Calculated properties

When an O atom (bonded to 4 In; 2.60 Å from the defect) at interstitial H (charge -1; as H on metal; nearest metals In at 1.8 Å, In at 1.9 Å, In at 3.2 Å, In at 3.3 Å and In at 3.4 Å) in In2O3 in the amorphous state is calculated with r2SCAN meta-GGA (remark: such values missed their lab check; a learned potential made the glass; usually not the lowest form at this charge; includes a lasting rearrangement of the glass; the sign means little, as η is near 1), the quadrupole coupling C_Q of ¹⁷O is 1.42 MHz and the field-gradient asymmetry η is 0.97.
We ran RPBE ΔSCF on r²SCAN+rVV10 geometries on a surface Ir atom (bonded to H and 9 Ir, and to Si of the adsorbate; 0.2 Å above the adsorbate-free surface's top heavy atom) beside reacted SiH2I2 (split into SiH (on Ir), H (on Ir) and 2 × I (on Ir)) on adsorbate-free Ir(111) (at a coverage of 0.98/nm²) (remark: its lab check passed, but had no case like this; other products may be lower) and found that its core-level Ir 4f7/2 binding energy (from the Fermi level, calibrated to one measured line) is 60.74 eV and its core-level Ir 4f7/2 binding-energy shift (relative to the substrate's own line) is -0.07 eV.
When RhGa3 (Cmcm) (r²SCAN meta-GGA geometry, axes labelled b, c, a from longest to shortest) is calculated with HSE06 + Boltzmann transport with a constant mean free path (remark: not checked against measurements), the transverse orbital magnetoresistance Δρ/ρ (averaged over three axes, with field times mean free path at 100 T nm) is 1.1 %, the transverse orbital magnetoresistance Δρ/ρ (averaged over three axes, with field times mean free path at 1000 T nm) is 38 %, the longitudinal orbital magnetoresistance Δρ/ρ (averaged over three axes, with field times mean free path at 100 T nm) is 0.63 % and the longitudinal orbital magnetoresistance Δρ/ρ (averaged over three axes, with field times mean free path at 1000 T nm) is 16 %.
When tetragonal (P42/nmc) Hf0.5Zr0.5O2:Mg with Mg at a cation-site fraction of 3.12% and compensating V_O at an O-site fraction of 1.56% (film constrained in plane to the (001) net of the polar phase, biaxially strained by -3%, own lowest-energy orientation, alloy modeled by one Zr16Hf15MgO63 SQS) is calculated with r2SCAN meta-GGA (remark: not checked against measurements), the shortest edge of the pseudocubic cell is 4.898 Å, the middle edge of the pseudocubic cell is 5.100 Å and the longest edge of the pseudocubic cell is 5.244 Å.
When a shorted capacitor of polar (Pca21) HfO2 (001) between B-ended TiB2(0001) electrodes (8 cation planes thick, AlB2-type TiB2 strained to fit the film, abrupt single-domain model, polarization counted from cubic fluorite) is calculated with LDA on r²SCAN+rVV10 geometries (remark: the same calculation in r2SCAN+rVV10 missed its lab check; includes any change in the interface's bonding), the change in the electron barrier on polarization switching (pointing away from the electrode minus toward it) is -0.45 eV.
When an O atom (bonded to 1 In and 3 Zn; 3.89 Å from the defect) at an O vacancy (charge 0; the missing O was bonded to 1 In and 3 Zn; nearest metals Zn at 1.4 Å, Zn at 1.8 Å, In at 2.0 Å, Zn at 2.5 Å and Zn at 3.1 Å) in amorphous oxide of In and Zn in the atomic ratio 1:3 is calculated with r2SCAN meta-GGA (remark: not checked against measurements; a learned potential made the glass; the structure isn't a minimum in HSE06; with the core hole its sign may differ), the initial-state O 1s binding-energy shift (relative to its element's mean in the defect-free film) is 0.03 eV and the initial-state O 1s binding-energy shift (relative to the same atom without the defect) is -0.11 eV.
We ran CCSD(T)//ωB97X-D3(BJ) on the gas-phase dissociative ionization e⁻ + PF3 → PF2⁺ + F + 2 e⁻ (remark: not checked against measurements) and found that its thermochemical threshold energy at 0 K is 14.46 eV.
When a phosphorus substitutional on arsenic in zinc-blende boron arsenide (neutral charge state) is calculated with r2SCAN meta-GGA, the on-site force constant of P (in any direction) is 20.9 eV/Å².
We ran HSE06 on r²SCAN geometries on an O atom (bonded to 1 In and 3 Ga; 3.16 Å from the defect) at an O vacancy holding two H (charge 0; as two H on metals; the missing O was bonded to 2 In, 1 Ga and 1 Zn; nearest metals In at 2.1 Å, Zn at 2.2 Å, Ga at 2.3 Å, In at 2.6 Å and Zn at 3.0 Å) in InGaZnO4 in the amorphous state (remark: such values missed their lab check; a learned potential made the glass) and found that its quadrupole coupling C_Q of ¹⁷O is -2.96 MHz.
When the reaction Si-CH3 + HCl → Si-Cl + CH4 of one molecule with one Si-CH3 bond in Si27C18O45H54 model of porous organosilicate glass (SiCOH) with two methyls for every three silicon atoms (single representative site, Si-C length 1.83 Å, attacked Si coordination 3 O + 1 C, leaving C coordination 3 H + 1 Si, angles at C of 110, 110 and 112 deg to the bond, intact molecule beside it) is calculated with r²SCAN+rVV10 (remark: the glass is a bond-switching model), the Bader charge of the attacked Si is 3.15 e, the Bader charge of the leaving C is -0.80 e, the Bader charge of the molecule's Cl is -0.39 e and the Bader charge of the transferred H is 0.37 e.
We ran transition-state theory on RPBE//r²SCAN+rVV10 on the reaction In(CH3)3(g) + H* → In(CH3)2* + CH4(g) (exchange with a surface group; the molecule's C atom bonds to the surface group's H atom, and the rest of the molecule stays on the surface) at a surface N atom on AlN (000-1) face covered with adsorbed hydrogen (θ_H = 0.75 ML, cell area 1.00 nm²) (remark: not checked against measurements) and found that its log10 of the rate of crossing the barrier in s⁻¹ (from the gas at 1 Torr, per free site, 1100 °C) is -2.7, its log10 of the rate of crossing the barrier in s⁻¹ (from the gas at 1 Torr, per free site, 1350 °C) is -2.1, its log10 of the rate of crossing the barrier in s⁻¹ (from the gas at 1 Torr, per free site, 1600 °C) is -1.7 and its log10 of the rate constant of crossing the barrier in s⁻¹ (from the adsorbed state, 1100 °C) is 9.6.
We ran HSE06-D3(BJ)//r²SCAN+rVV10 on the reaction Sc* + 3 F* + CH4(g) → Sc vacancy + ScF2(CH3)(g) + HF(g) at a top Sc atom (originally bonded to 6 F) on sixfold-coordinated site on ScF3(100) (cell area 1.62 nm²) (remark: r2SCAN+rVV10 missed its lab check on which materials etch; includes a rearrangement of the surface; the vacancy's form may be peculiar to r2SCAN+rVV10) and found that its overall reaction energy per atom removed is 7.60 eV.